| formula | space group | functional | formation energy from the elements [eV atom⁻¹] |
|---|---|---|---|
| CsSnTeS2 | P1 | PBEsol | -0.62 |
| K2Li2SSe | P4mm, #99 | optB88-vdW | -1.39 |